DFT results

Within r2SCAN+rVV10, Cd substituting for Cu in Cu2MnGeS4 [I-42m] (1 in 8) is found to have a total spin magnetic moment of the cell of 19.02 μB and a maximum atom-resolved spin moment of 4.229 μB.
Within r²SCAN, the neutral strontium vacancy in SrHOI [No. 12] (32-atom supercell) (remark: doubtful: the moment doesn't fit the electron count, so bands are partly filled on this k-mesh) is found to have a total spin magnetic moment of the cell of 1.334 μB and a maximum atom-resolved spin moment of 0.437 μB.
Within r2SCAN+D3(BJ)-ATM, an antimony dopant on a silicon site in Sr3SiO [No. 74] (1/8 substitution) (remark: doubtful) is found to have a total spin magnetic moment of the cell of 0.214 μB and a maximum atom-resolved spin moment of 0.005 μB.
An arsenic dopant on a selenium site in MgSe [No. 136] (1/16 substitution) was studied in MS2, where its total spin magnetic moment of the cell equals 1 μB and its maximum atom-resolved spin moment equals 0.326 μB.